Computed values

Within r2SCAN, an interstitial Fe atom in organosilicate glass (SiCOH) with CH3:Si = 1:1 (charge +1, mean over cells' lowest sites) (remark: this method missed its lab check; the glass is a bond-switching model) is found to have a distance from Fe to its nearest neighbor of 1.99 Å.